First-principles data

compound & system & method & remark & result \\
\hline
5-layer stack of MoS2 in AbA BaB CbC BcB CbC stacking & bottom-up stacking notation, uppercase anions & HSE06 on r2SCAN+rVV10 geometries & not checked against measurements & conduction band minimum relative to the vacuum above (at K) -4.219 eV; share of the conduction band minimum on layer 1 from the bottom 0.00 %; share of the conduction band minimum on layer 2 from the bottom 0.00 %; share of the conduction band minimum on layer 3 from the bottom 50 %; share of the conduction band minimum on layer 4 from the bottom 50 %; share of the conduction band minimum on layer 5 from the bottom 0.00 % \\
5-layer WS₂ slab with the stacking sequence AbA-BcB-AbA-CaC-AbA & bottom-up stacking notation, uppercase anions & r2SCAN+rVV10 & not checked against measurements & conduction band minimum relative to the vacuum above (at 0.53 of the way from Γ to K) -4.065 eV; share of the conduction band minimum on layer 1 from the bottom 4 %; share of the conduction band minimum on layer 2 from the bottom 12 %; share of the conduction band minimum on layer 3 from the bottom 30 %; share of the conduction band minimum on layer 4 from the bottom 41 %; share of the conduction band minimum on layer 5 from the bottom 13 % \\
5-layer stack of WSe2 in AbA BcB CaC AbA CaC stacking & bottom-up stacking notation, uppercase anions & rev-vdW-DF2 with spin-orbit coupling & not checked against measurements & conduction band minimum relative to the vacuum above (at 0.56 of the way from Γ to K) -4.143 eV; share of the conduction band minimum on layer 1 from the bottom 27 %; share of the conduction band minimum on layer 2 from the bottom 38 %; share of the conduction band minimum on layer 3 from the bottom 23 %; share of the conduction band minimum on layer 4 from the bottom 8 %; share of the conduction band minimum on layer 5 from the bottom 3 % \\
5-layer stack of BN in Ab Ca Ab Bc Cb stacking & bottom-up stacking notation, uppercase anions & rev-vdW-DF2 with spin-orbit coupling & not checked against measurements & conduction band minimum relative to the vacuum above (at M) -1.746 eV; share of the conduction band minimum on layer 1 from the bottom 1 %; share of the conduction band minimum on layer 2 from the bottom 6 %; share of the conduction band minimum on layer 3 from the bottom 20 %; share of the conduction band minimum on layer 4 from the bottom 47 %; share of the conduction band minimum on layer 5 from the bottom 27 % \\
a 5-layer stack of GaS in AbbA BccB CaaC AbbA BccB stacking & sites lettered from the bottom, anions in capitals & rev-vdW-DF2 with spin-orbit coupling & not checked against measurements & conduction band minimum relative to the vacuum above (at Γ) -4.222 eV; share of the conduction band minimum on layer 1 from the bottom 18 %; share of the conduction band minimum on layer 2 from the bottom 28 %; share of the conduction band minimum on layer 3 from the bottom 26 %; share of the conduction band minimum on layer 4 from the bottom 18 %; share of the conduction band minimum on layer 5 from the bottom 9 % \\
a 5-layer stack of MoSe2 in AbA BcB AbA BcB AbA stacking & sites lettered from the bottom, anions in capitals & rev-vdW-DF2 with spin-orbit coupling & not checked against measurements & conduction band minimum relative to the vacuum above (at 0.56 of the way from Γ to K) -4.287 eV; share of the conduction band minimum on layer 1 from the bottom 10 %; share of the conduction band minimum on layer 2 from the bottom 22 %; share of the conduction band minimum on layer 3 from the bottom 37 %; share of the conduction band minimum on layer 4 from the bottom 22 %; share of the conduction band minimum on layer 5 from the bottom 10 % \\
a 5-layer stack of GaSe in AbbA BccB CaaC AbbA BccB stacking & sites lettered from the bottom, anions in capitals & HSE06 on r2SCAN+rVV10 geometries & not checked against measurements & conduction band minimum relative to the vacuum above (at Γ) -3.656 eV; share of the conduction band minimum on layer 1 from the bottom 17 %; share of the conduction band minimum on layer 2 from the bottom 27 %; share of the conduction band minimum on layer 3 from the bottom 27 %; share of the conduction band minimum on layer 4 from the bottom 20 %; share of the conduction band minimum on layer 5 from the bottom 10 % \\
a 5-layer stack of InSe in AbbA CaaC AbbA CaaC AbbA stacking & sites lettered from the bottom, anions in capitals & rev-vdW-DF2 with spin-orbit coupling & not checked against measurements & conduction band minimum relative to the vacuum above (at Γ) -5.057 eV; share of the conduction band minimum on layer 1 from the bottom 18 %; share of the conduction band minimum on layer 2 from the bottom 21 %; share of the conduction band minimum on layer 3 from the bottom 23 %; share of the conduction band minimum on layer 4 from the bottom 21 %; share of the conduction band minimum on layer 5 from the bottom 18 % \\